DFT results

InMe3 adsorbed on bare anatase TiO2(101) (intact molecule, surface coverage 0.86 nm^-2) was studied in r²SCAN+rVV10 (remark: not checked against measurements), where its binding energy to the surface (negative if bound) equals -1.20 eV.
Within RPBE-D3//r²SCAN+rVV10, SiH(NMe2)3 adsorbed on a free monolayer of MoS2 (intact molecule, surface coverage 0.72 nm^-2) (remark: not checked against measurements) is found to have a binding energy to the surface (negative if bound) of -0.68 eV.
Within rev-vdW-DF2//r²SCAN+rVV10, SiH2(NHtBu)2 adsorbed on Si0.5Ge0.5(100)-(2×1), with one H on each dimer atom (intact molecule, surface coverage 0.41 nm^-2) (remark: not checked against measurements; one random arrangement of the alloy) is found to have a binding energy to the surface (negative if bound) of -0.52 eV.
Within RPA+rSE@PBEsol//r²SCAN+rVV10, EtOH adsorbed on fluorinated monoclinic HfO2(-111), with 18.3 F per nm² (coverage 0.76 per nm², intact) (remark: not checked against measurements; the surface is metastable, as it has a lower form; a bond of the surface opens) is found to have a binding energy to the surface (negative if bound) of -1.43 eV.
SiMe(OMe)3 adsorbed on α-cristobalite SiO2(101) with 4.9 single silanols per nm² (coverage 0.61 per nm², intact) was studied in rev-vdW-DF2//r²SCAN+rVV10 (remark: the same calculation in r2SCAN+rVV10 missed its lab check), where its binding energy to the surface (negative if bound) equals -0.99 eV.
N2H4/Si(100)-(2×1)-H (one H bonded to each dimer atom) (intact molecule, surface coverage 0.85 nm^-2) was studied in HSE06-D3//r²SCAN+rVV10 (remark: not checked against measurements), where its binding energy to the surface (negative if bound) equals -0.31 eV.
Ta(NtBu)(NEt2)3 adsorbed on Ru(0001), with a full layer of H in fcc hollows (coverage 0.63 per nm², intact) was studied in rev-vdW-DF2 (remark: not checked against measurements; at best metastable, as a reacted form is lower in r2SCAN+rVV10), where its binding energy to the surface (negative if bound) equals -1.07 eV.
Ti(NMe2)4 adsorbed on bare β-Ga2O3(010) (intact molecule, surface coverage 0.73 nm^-2) was studied in HSE06-D3//r²SCAN+rVV10 (remark: not checked against measurements; partly dissociated, with a bond stretched by over 18%; the surface is metastable, as it has a lower form; a bond of the surface opens), where its binding energy to the surface (negative if bound) equals -4.99 eV.
Within rev-vdW-DF2//r²SCAN+rVV10, Zr(OiPr)4 adsorbed on hydroxylated α-Al2O3(0001), with 15.3 bridging OH per nm² (intact molecule, surface coverage 0.73 nm^-2) (remark: not checked against measurements; counts from the monomer, though the vapour can be largely dimers) is found to have a binding energy to the surface (negative if bound) of -1.82 eV.
Within rev-vdW-DF2, MoF6 on Ir(111) with one fcc-hollow O per four surface Ir atoms in a (2×2) arrangement (intact molecule, surface coverage 0.98 nm^-2) (remark: not checked against measurements; partly dissociated, with a bond stretched by over 18%; a bond of the surface opens) is found to have a binding energy to the surface (negative if bound) of -0.82 eV.
Within r²SCAN+rVV10//rev-vdW-DF2, CH3N(CH3)CHCHN(CH3)CH3 adsorbed on Co(0001) (remark: the same calculation in rev-vdW-DF2 missed its lab check) is found to have a ΔE_ads (negative for stable adsorption) of -2.21 eV and a formation energy referenced to gas-phase CH4, NH3 and H2 of 5.48 eV.
Within RPBE//rev-vdW-DF2, cyclo[CH(CH2CH3)CH2CH2CH2CH2] adsorbed on Co/Si-terminated CoSi2(110) (remark: the same calculation in rev-vdW-DF2 missed its lab check) is found to have a ΔE_ads (negative for stable adsorption) of 0.37 eV and a formation energy relative to CH4(g) and H2(g) of 6.04 eV.